Computed values

| Formula | Symmetry | Case | Method | Remark | Defect formation energy [eV] |
|---|---|---|---|---|---|
| FeCoNi4 | Pmm2 | neutral H interstitial, 36-atom cell, from the pure elements | MACE-MPA-0 (machine-learned potential) | - | 0.08 |
| Al2O3 | No. 6 | neutral V_{O} center (site 1 of 9), 30-site supercell, μ_Al at the Al-rich limit | LDA | doubtful: it includes the strain energy of another functional's geometry | 1.45 |
| YCu6Ge2 | No. 123 | neutral H_{i} center, 36-atom cell, μi = μi(pure element) | LDA | doubtful: it includes the strain energy of another functional's geometry | -0.26 |
| Ti4CuAl | No. 123 | neutral Ti_{Cu} center, 24-atom cell, μi = μi(pure element) | GGA-PBEsol | - | 1.02 |
| RbScF2Cl2 | No. 123 | neutral V_{Cl} center, 24-atom cell, μi = μi(pure element) | r²SCAN | - | 4.66 |
| La2Ir4Sn3Ge | No. 115 | neutral V_{Sn} center (4-fold site), 30-atom cell, μi = μi(pure element) | r²SCAN | - | 0.98 |
| Mg6CdZnO8 | C2/m | neutral F interstitial, 32-atom cell, from the pure elements | BEEF-vdW | doubtful: it includes the strain energy of another functional's geometry | 1.13 |
| Sr2PdCu4Sb3 | P-4m2 | neutral Pd-on-Cu antisite (site 2 of 3), 30-atom cell, from the pure elements | HSE | doubtful: it includes the strain energy of another functional's geometry | -0.69 |
| TiCuAl | No. 38 | neutral Cu_{Ti} center (next to 5 Al, 7 Cu and 4 Ti), 36-atom cell, μi = μi(pure element) | LDA | doubtful: it includes the strain energy of another functional's geometry | 0.92 |
| La5PSe4 | No. 139 | neutral P_{i} center, 30-atom cell, μi = μi(pure element) | PET-OMat-S (machine-learned potential) | - | 1.48 |
| Au2InSn3 | No. 187 | neutral In_{Au} center (next to 1 Au, 1 In and 6 Sn), 36-atom cell, μi = μi(pure element) | r²SCAN | doubtful | 0.44 |
| Ga2AlNP2 | No. 8 | neutral Al_{P} center (site 2 of 4), 36-atom cell, μi = μi(pure element) | r²SCAN-L | doubtful: it includes the strain energy of another functional's geometry | 1.93 |
| Ge3Si | No. 122 | neutral Si_{i} center, 64-site supercell, μ_Ge at the Ge-rich limit | GGA-PBEsol | doubtful | 3.28 |
| Hf2TaS3Se3 | No. 156 | neutral S_{Hf} center (site 1 of 2), 36-atom cell, μi = μi(pure element) | HSE06+D3(BJ) | doubtful: it includes the strain energy of another functional's geometry | 6.26 |
| Ru4Zn2GaGe | No. 123 | neutral Ru_{Ge} center, 32-atom cell, μi = μi(pure element) | r²SCAN+SOC | doubtful: it includes the strain energy of another functional's geometry | 1.82 |
| Mo3N2 | No. 15 | neutral Mo_{i} center, 30-site supercell, μ_Mo at the Mo-rich limit | GGA-PBEsol | - | 6.52 |
| Zr3Ge3N8 | No. 44 | neutral V_{N} center (next to 3 Ge and 1 Zr), 28-atom cell, μi = μi(pure element) | LDA | doubtful: it includes the strain energy of another functional's geometry | 1.88 |
| ZrTi2AgN | No. 123 | neutral Ti_{Ag} center, 30-atom cell, μi = μi(pure element) | r²SCAN | - | 0.10 |
| HgZn5Se3Te3 | Cm | neutral Se vacancy (next to 2 Hg and 2 Zn), 36-atom cell, from the pure elements | PET-MAD-S 1.6 (machine-learned potential) | - | 2.03 |
| LiAgCl2 | P-4m2 | neutral Cl vacancy, 32-atom cell, from the pure elements | HSE | - | 3.41 |
| Yb3Pt4 | No. 148 | neutral V_{Pt} center (site 2 of 3), 28-site supercell, μ_Yb at the Yb-rich limit | r²SCAN | doubtful | -0.64 |
| Pd3NiSi4 | No. 6 | neutral Si_{Pd} center (site 3 of 3), 32-atom cell, μi = μi(pure element) | r²SCAN | - | 2.69 |
| Ti3VC2N2 | No. 8 | neutral B_{i} center, 32-atom cell, μi = μi(pure element) | HSE | doubtful: it includes the strain energy of another functional's geometry | 1.92 |
| Zr2TaSe6 | - | neutral V_{Zr} center in a sheet, 36-atom cell, μi = μi(pure element) | LDA | doubtful: it includes the strain energy of another functional's geometry | 4.39 |